{"formula": "triclinic SnHgAg2S2TeSe", "sg": "#1", "xc": "HSE", "calculated band gap [eV]": 0.59}